ordered Hf$_{0.5}$Zr$_{0.5}$S$_{3}$ (#6), temperature: 300 / Boltzmann equation in r²SCAN+rVV10 / mean lattice thermal conductivity at 300 K by the Boltzmann equation in r2SCAN 10.69 W/(m K) / lattice thermal conductivity in r2SCAN with dispersion forces at 300 K in the worst direction 1.48 W/(m K) / ratio of the best direction's lattice thermal conductivity to the worst's at 300 K by the Boltzmann equation in r2SCAN 13.86 / mean width of the phonons, as a share of their frequency, in r2SCAN with dispersion forces at 300 K 1.2 % / share of the lattice thermal conductivity that is tunnelling between modes at 300 K by the Boltzmann equation in r2SCAN 1.06 %
V$_{2}$P$_{2}$O$_{7}$ (#14) / r²SCAN+U / calculated least direct gap 3.35 eV